Task: estimate the vdW-DF3-opt2 result for orthorhombic InOI (Cmcm, No. 63).
Answer: density 5.55 g/cm³ and energy above competing phases 44 meV/atom

In the lab, Sb2O3 (phase not stated) shows a density of 5.7 g/cm³ (powder, relative density of pigment) and a cohesive energy of 4.14 eV per atom (heats of formation).
Q: What does r2SCAN give for monoclinic Sb₂O₃ (P2₁/c, No. 14)?
A: The density is 5.46 g/cm³, the energy above competing phases is 24 meV/atom and the cohesive energy is 4.10 eV/atom.

Q: What does r2SCAN give for B2 YIr?
A: The density is 11.70 g/cm³, the energy above competing phases is -5 meV/atom and the states at Fermi level is 0.24 per eV per atom.

Task: estimate the r2SCAN+rVV10 result for Zn(OH)Br (Pna21).
Answer: density 3.95 g/cm³, energy above competing phases 46 meV/atom and cohesive energy 3.26 eV/atom

Q: What does r2SCAN give for tetragonal Mg₂CdAsN (P4/mmm, No. 123)?
A: The density is 5.12 g/cm³, the energy above competing phases is 183 meV/atom, the cohesive energy is 2.91 eV/atom and the states at Fermi level is 0.03 per eV per atom.

Task: estimate the r2SCAN+rVV10 result for tetragonal Rb₂TaNbN₄ (I-4, No. 82).
Answer: density 5.39 g/cm³, energy above competing phases 7 meV/atom and cohesive energy 5.57 eV/atom

Task: estimate the r2SCAN+rVV10 result for monoclinic KH₄ClF₄ (C2, No. 5).
Answer: density 2.05 g/cm³ and cohesive energy 3.32 eV/atom

Experiment gives Ag2HgI4 (α (tetragonal)) a density of 6.02 g/cm³.
Task: estimate the r2SCAN+rVV10 result for tetragonal Ag₂HgI₄ (I-42m, No. 121).
Answer: density 6.00 g/cm³, energy above competing phases 8 meV/atom and cohesive energy 2.13 eV/atom

Q: What does PBEsol give for CaAu2 (I4/mmm)?
A: The density is 11.70 g/cm³ and the states at Fermi level is 0.36 per eV per atom.

Task: estimate the r2SCAN result for trigonal Nb₂CH (P3m1, No. 156).
Answer: density 7.40 g/cm³, energy above competing phases -32 meV/atom, cohesive energy 6.27 eV/atom and states at Fermi level 0.28 per eV per atom

Q: What does r2SCAN give for Mg2RhB6 (C2/m)?
A: The density is 4.14 g/cm³, the cohesive energy is 5.24 eV/atom and the states at Fermi level is 0.273 per eV per atom.

Q: What does r2SCAN give for rhombohedral AgZnScSe₃ (R3m, No. 160)?
A: The density is 5.17 g/cm³, the energy above competing phases is 30 meV/atom and the cohesive energy is 3.77 eV/atom.

Task: estimate the r2SCAN result for monoclinic AlNbO₄.
Answer: density 4.33 g/cm³, energy above competing phases -27 meV/atom and cohesive energy 6.64 eV/atom

Q: What does r2SCAN+rVV10 give for tetragonal KLiBe₂F₆ (I4₁/a, No. 88)?
A: The density is 2.31 g/cm³, the energy above competing phases is 12 meV/atom and the cohesive energy is 4.96 eV/atom.

As measured, SnO2 (P42/mnm) has a density of 7 g/cm³ (288 to 298 K) and a cohesive energy of 1381.1 kJ/mol, or 4.7714 eV per atom (standard enthalpy of atomisation at 298 K).
Q: What does r2SCAN give for rutile SnO₂?
A: The density is 6.90 g/cm³, the energy above competing phases is -514 meV/atom and the cohesive energy is 4.85 eV/atom.

Measurements on TiO2 (C2/m) find a density of 3.73 g/cm³ (TiO2(B), monoclinic). Measurements on TiO2 (rutile, P42/mnm) find a cohesive energy of 6.62 eV per atom.
Q: What does r2SCAN give for TiO₂(B) (C2/m, No. 12)?
A: The density is 3.72 g/cm³, the energy above competing phases is -149 meV/atom and the cohesive energy is 6.78 eV/atom.

Task: estimate the r2SCAN result for Li2PdZn (Fm-3m).
Answer: density 5.79 g/cm³, energy above competing phases 100 meV/atom, cohesive energy 2.50 eV/atom and states at Fermi level 0.30 per eV per atom

Task: estimate the r2SCAN result for orthorhombic TiTaH₃ (Pmm2, No. 25).
Answer: density 9.13 g/cm³, energy above competing phases 76 meV/atom, cohesive energy 4.26 eV/atom and states at Fermi level 0.16 per eV per atom

Q: What does r2SCAN+rVV10 give for hexagonal CaIn₂P₂ (P6₃/mmc, No. 194)?
A: The density is 4.50 g/cm³, the energy above competing phases is -68 meV/atom and the cohesive energy is 3.69 eV/atom.

Q: What does r2SCAN+D4 give for monoclinic LuCO₃(OH) (C2/m, No. 12)?
A: The density is 4.41 g/cm³ and the energy above competing phases is 148 meV/atom.

In experiments on HgBr2 (Cmc21), the density is 6.03 g/cm³.
Q: What does r2SCAN+D4 give for rhombohedral HgBr₂ (R-3m, No. 166)?
A: The density is 6.63 g/cm³ and the energy above competing phases is 28 meV/atom.

Q: What does r2SCAN give for rhombohedral PbSn(BO₃)₂ (R-3, No. 148)?
A: The density is 6.08 g/cm³, the energy above competing phases is -2 meV/atom and the cohesive energy is 5.70 eV/atom.

Task: estimate the r2SCAN result for cubic LiMgPdIn (F-43m, No. 216).
Answer: density 6.14 g/cm³, energy above competing phases 156 meV/atom, cohesive energy 2.86 eV/atom and states at Fermi level 0.30 per eV per atom

Q: What does r2SCAN+rVV10 give for monoclinic Pb₃Te₂I₂ (C2/m, No. 12)?
A: The density is 6.94 g/cm³, the energy above competing phases is 27 meV/atom and the cohesive energy is 3.03 eV/atom.